Simulation summary

Bi2Cd2O7 (Fd-3m)
functional: DFT (r2SCAN)
strain at the best match to cubic LaAlO3(001) that keeps its symmetry: 0.30 %
smallest cell that fits cubic LaAlO3(001) within 2%: 57 Å²
strain at the best simple match to cubic LaAlO3(001) that keeps its symmetry: 0.30 %
strain at the best simple match to cubic LaAlO3(001): 0.3 %